| Crystal | System | Method | Remark | Result |
|---|---|---|---|---|
| reaction of adsorbed RuCl₂(CO)₃ with adsorbed AlH₂ to form adsorbed RuCl(CO)₃ and AlH₂Cl on Ru(0001) | - | harmonic transition-state theory on r2SCAN+rVV10//rev-vdW-DF2 | the same calculation in rev-vdW-DF2 missed its lab check on barriers; the barrier may be too low, as DFT didn't follow the whole path | lg(k_f/s⁻¹) at 200 °C, site-normalised, unit coverages 9.7; lg(k_f/s⁻¹) at 300 °C, site-normalised, unit coverages 10.2; lg(k_f/s⁻¹) at 400 °C, site-normalised, unit coverages 10.6; log10 k_b (s⁻¹ per site, unit coverages) at 300 °C -0.7 |
| reaction of adsorbed NH₃ with adsorbed Cl to give adsorbed NH₂ and HCl on silicon-terminated IrSi(011) (lattice constants b < a < c) | - | harmonic transition-state theory on rev-vdW-DF2 | this method missed its lab check on barriers | lg(k_f/s⁻¹) at 200 °C, site-normalised, unit coverages 0.5; lg(k_f/s⁻¹) at 300 °C, site-normalised, unit coverages 2.9; lg(k_f/s⁻¹) at 400 °C, site-normalised, unit coverages 4.6; log10 k_b (s⁻¹ per site, unit coverages) at 300 °C 12.4 |
| the reaction Ta(N(CH3)2)2(NH)* → Ta(N(CH3)2)2N* + H* on N-terminated ε-TaN(10-11) | - | harmonic transition-state theory on r2SCAN+rVV10//rev-vdW-DF2 | the same calculation in rev-vdW-DF2 missed its lab check on barriers | log10 k_fwd (s⁻¹) at 200 °C 4.0; log10 k_fwd (s⁻¹) at 300 °C 5.5; log10 k_fwd (s⁻¹) at 400 °C 6.6; log10 k_b (s⁻¹ per site, unit coverages) at 300 °C -2.4 |
| reaction Mo((CH3)3CN)2(N(CH3)2)2* → Mo((CH3)3CN)(N(CH3)2)2* + (CH3)3CN* on Mo(110) precovered with 1.1 (CH3)3CN per nm² | 1.75 nm² cell | harmonic transition-state theory on r2SCAN+rVV10//rev-vdW-DF2 | the same calculation in rev-vdW-DF2 missed its lab check on clean surfaces' barriers; an adsorbed state may be short-lived; only an estimate, as no saddle converged; may be too fast, as any rise to the separated fragments isn't counted | log10 k_fwd (s⁻¹) at 200 °C 7.8; log10 k_fwd (s⁻¹) at 300 °C 8.8; log10 k_fwd (s⁻¹) at 400 °C 9.5 |
| reaction Al(CH3)2Cl* → Al(CH3)Cl* + CH3* on Al/Co-terminated CoAl(110) precovered with 1.9 (EtCp) per nm² | 1.6 nm² cell | harmonic transition-state theory on r2SCAN+rVV10//rev-vdW-DF2 | the same calculation in rev-vdW-DF2 missed its lab check on clean surfaces' barriers; the program warned about an electronic state; it may split as it lands; the slab's lower magnetic state isn't used; may be too fast, as any rise to the separated fragments isn't counted | log10 k_fwd (s⁻¹) at 200 °C 8.9; log10 k_fwd (s⁻¹) at 300 °C 9.4; log10 k_fwd (s⁻¹) at 400 °C 9.7 |
| CH₃C(O)CHCHCHCH* + O* → CH₃C(O)CHCHCHC* + OH* on Rh(211) | - | harmonic transition-state theory on r2SCAN+rVV10//rev-vdW-DF2 | the same calculation in rev-vdW-DF2 missed its lab check on barriers; the slab's lower magnetic state isn't used | lg(k_f/s⁻¹) at 200 °C, site-normalised, unit coverages 7.4; lg(k_f/s⁻¹) at 300 °C, site-normalised, unit coverages 8.4; lg(k_f/s⁻¹) at 400 °C, site-normalised, unit coverages 9.1; log10 k_b (s⁻¹ per site, unit coverages) at 300 °C 1.1 |
| reaction acac* → CH3C(O)CHC(CH2)O* + H* on Si-terminated NiSi2(111) | acac: acetylacetonate | harmonic transition-state theory on rev-vdW-DF2 | this method missed its lab check on barriers | log10 k_fwd (s⁻¹) at 200 °C 7.3; log10 k_fwd (s⁻¹) at 300 °C 8.1; log10 k_fwd (s⁻¹) at 400 °C 8.7; log10 k_b (s⁻¹ per site, unit coverages) at 300 °C 8.3 |
| splitting of CH₂NH₂* into CH₂* and NH₂* on the tetragonal MoSi₂(112) surface with silicon as the outermost layer | - | harmonic transition-state theory on RPBE//rev-vdW-DF2 | - | log10 k_fwd (s⁻¹) at 200 °C 1.9; log10 k_fwd (s⁻¹) at 300 °C 3.9; log10 k_fwd (s⁻¹) at 400 °C 5.3; log10 k_b (s⁻¹ per site, unit coverages) at 300 °C -4.5 |
| Al(C₂H₅)₃F(ads) → Al(C₂H₅)₂F(ads) + C₂H₅(ads) on RuAl(100) with Al termination | - | harmonic transition-state theory on r2SCAN+rVV10//rev-vdW-DF2 | the same calculation in rev-vdW-DF2 missed its lab check on barriers; no saddle, as the path falls straight to the products | log10 k_fwd (s⁻¹) at 200 °C 11.3; log10 k_fwd (s⁻¹) at 300 °C 11.0; log10 k_fwd (s⁻¹) at 400 °C 10.8; log10 k_b (s⁻¹ per site, unit coverages) at 300 °C 8.0 |
| the reaction Ti(NH)I* → Ti(NH)* + I* on N/Ti-terminated TiN(100) | - | harmonic transition-state theory on rev-vdW-DF2 | this method missed its lab check on barriers | log10 k_fwd (s⁻¹) at 200 °C -0.7; log10 k_fwd (s⁻¹) at 300 °C 1.6; log10 k_fwd (s⁻¹) at 400 °C 3.2; log10 k_b (s⁻¹ per site, unit coverages) at 300 °C 12.3 |
| loss of one Br atom from adsorbed SiH₂Br₂ to the surface, forming SiH₂Br* and Br*, on Si-terminated NbSi₂(101̄2) | - | harmonic transition-state theory on RPBE//rev-vdW-DF2 | it probably has a faster way to split | log10 k_fwd (s⁻¹) at 200 °C 11.2; log10 k_fwd (s⁻¹) at 300 °C 11.5; log10 k_fwd (s⁻¹) at 400 °C 11.6; log10 k_b (s⁻¹ per site, unit coverages) at 300 °C 5.2; log10 of the reactive sticking coefficient at 300 °C -4.9 |
| surface reaction AlH(CH₃)₂(ads) + CuCl(ads) → AlH(CH₃)₂Cl(ads) + Cu(ads) on Al-terminated θ-CuAl₂(001) | - | harmonic transition-state theory on RPBE//rev-vdW-DF2 | no saddle, as the path falls straight to the products | lg(k_f/s⁻¹) at 200 °C, site-normalised, unit coverages 5.8; lg(k_f/s⁻¹) at 300 °C, site-normalised, unit coverages 6.9; lg(k_f/s⁻¹) at 400 °C, site-normalised, unit coverages 7.6 |
| SiHF₂(a) → SiHF(a) + F(a) on the Si-terminated (112) face of the tetragonal polymorph of WSi₂ | - | harmonic transition-state theory on r2SCAN+rVV10//rev-vdW-DF2 | the same calculation in rev-vdW-DF2 missed its lab check on barriers; the surface itself rearranges; no saddle, as the path falls straight to the products | log10 k_fwd (s⁻¹) at 200 °C 9.6; log10 k_fwd (s⁻¹) at 300 °C 10.0; log10 k_fwd (s⁻¹) at 400 °C 10.2; log10 k_b (s⁻¹ per site, unit coverages) at 300 °C 7.3 |
| the reaction Si2H6* + Cl* → SiH3SiH2* + HCl* on Ni-terminated δ-Ni2Si(100) (axes b < a < c) | - | harmonic transition-state theory on RPBE//rev-vdW-DF2 | - | lg(k_f/s⁻¹) at 200 °C, site-normalised, unit coverages -0.1; lg(k_f/s⁻¹) at 300 °C, site-normalised, unit coverages 2.2; lg(k_f/s⁻¹) at 400 °C, site-normalised, unit coverages 3.9 |
| CH₃C(O)N* + O* → CH₂C(O)N* + OH* on Cu(111) | - | harmonic transition-state theory on r2SCAN+rVV10//rev-vdW-DF2 | the same calculation in rev-vdW-DF2 missed its lab check on barriers | lg(k_f/s⁻¹) at 200 °C, site-normalised, unit coverages 1.0; lg(k_f/s⁻¹) at 300 °C, site-normalised, unit coverages 2.9; lg(k_f/s⁻¹) at 400 °C, site-normalised, unit coverages 4.3; log10 k_b (s⁻¹ per site, unit coverages) at 300 °C 8.3 |
| CH₂CO(ads) → CH₂(ads) + CO(ads) on CoSi₂(111) with Si termination | - | harmonic transition-state theory on RPBE//rev-vdW-DF2 | - | log10 k_fwd (s⁻¹) at 200 °C 3.2; log10 k_fwd (s⁻¹) at 300 °C 5.1; log10 k_fwd (s⁻¹) at 400 °C 6.4; log10 k_b (s⁻¹ per site, unit coverages) at 300 °C 0.9; log10 of the reactive sticking coefficient at 300 °C -5.8 |
| CH₃CH₂CH₂* dissociation to CH₃CHCH₂* + H* at the (211) surface of iridium | - | harmonic transition-state theory on r2SCAN+rVV10//rev-vdW-DF2 | the same calculation in rev-vdW-DF2 missed its lab check on barriers | log10 k_fwd (s⁻¹) at 200 °C 11.9; log10 k_fwd (s⁻¹) at 300 °C 12.1; log10 k_fwd (s⁻¹) at 400 °C 12.2; log10 k_b (s⁻¹ per site, unit coverages) at 300 °C 4.3 |
| reaction SiHCl* → SiH* + Cl* on Ru/Si-terminated CsCl-type RuSi(110) | - | harmonic transition-state theory on optB88-vdW//rev-vdW-DF2 | the same calculation in rev-vdW-DF2 missed its lab check on barriers; the saddle has no imaginary mode on a rigid slab | log10 k_fwd (s⁻¹) at 200 °C 6.2; log10 k_fwd (s⁻¹) at 300 °C 7.3; log10 k_fwd (s⁻¹) at 400 °C 8.1; log10 k_b (s⁻¹ per site, unit coverages) at 300 °C 12.3 |
| the reaction TiF4* → TiF3* + F* on Al-terminated γ-TiAl(110) | - | harmonic transition-state theory on optB88-vdW//rev-vdW-DF2 | the same calculation in rev-vdW-DF2 missed its lab check on barriers | log10 k_fwd (s⁻¹) at 200 °C 2.2; log10 k_fwd (s⁻¹) at 300 °C 4.2; log10 k_fwd (s⁻¹) at 400 °C 5.6; log10 k_b (s⁻¹ per site, unit coverages) at 300 °C 11.0; log10 of the reactive sticking coefficient at 300 °C 0.0 |
| reaction Mo(N(CH3)2)4(NH3)* → Mo(HN(CH3)2)(N(CH3)2)3(NH2)* on Mo/N-terminated β-Mo2N(001) | - | harmonic transition-state theory on optB88-vdW//rev-vdW-DF2 | the same calculation in rev-vdW-DF2 missed its lab check on barriers; only an estimate, as no saddle converged | log10 k_fwd (s⁻¹) at 200 °C 10.0; log10 k_fwd (s⁻¹) at 300 °C 10.3; log10 k_fwd (s⁻¹) at 400 °C 10.6; log10(k_rev/s⁻¹) at 300 °C 1.9 |
| decomposition of adsorbed HfI₂ to adsorbed HfI and adsorbed I on silicon-terminated HfSi(210) (indexed with b < c < a) | - | harmonic transition-state theory on optB88-vdW//rev-vdW-DF2 | the same calculation in rev-vdW-DF2 missed its lab check on barriers | log10 k_fwd (s⁻¹) at 200 °C 2.7; log10 k_fwd (s⁻¹) at 300 °C 4.4; log10 k_fwd (s⁻¹) at 400 °C 5.6; log10 k_b (s⁻¹ per site, unit coverages) at 300 °C 12.8 |
| Ta(CH₃O)₂(ads) → Ta(CH₃O)(ads) + CH₃O(ads) on Al₃Ta(110) with Al termination | - | harmonic transition-state theory on optB88-vdW//rev-vdW-DF2 | the same calculation in rev-vdW-DF2 missed its lab check on barriers; the saddle has no imaginary mode on a rigid slab; an earlier saddle may be higher | log10 k_fwd (s⁻¹) at 200 °C 5.9; log10 k_fwd (s⁻¹) at 300 °C 7.1; log10 k_fwd (s⁻¹) at 400 °C 7.9; log10 k_b (s⁻¹ per site, unit coverages) at 300 °C 8.6 |
| dissociation step *(CH₃)₂NNH₂ → *N(CH₃)₂ + *NH₂ on the (100) facet of HfN terminated by both Hf and N | - | harmonic transition-state theory on rev-vdW-DF2 | this method missed its lab check on barriers; the program warned about an electronic state | log10 k_fwd (s⁻¹) at 200 °C 11.4; log10 k_fwd (s⁻¹) at 300 °C 11.8; log10 k_fwd (s⁻¹) at 400 °C 12.1; log10 k_b (s⁻¹ per site, unit coverages) at 300 °C -12.9; log10 of the reactive sticking coefficient at 300 °C 0.0 |
| dissociation step *Al(CH₃)₃Cl → *Al(CH₃)₂Cl + *CH₃ on the (111) facet of Al₃Sc terminated by both Al and Sc | - | harmonic transition-state theory on optB88-vdW//rev-vdW-DF2 | the same calculation in rev-vdW-DF2 missed its lab check on barriers; an adsorbate has partly split | log10 k_fwd (s⁻¹) at 200 °C 6.5; log10 k_fwd (s⁻¹) at 300 °C 7.4; log10 k_fwd (s⁻¹) at 400 °C 8.1 |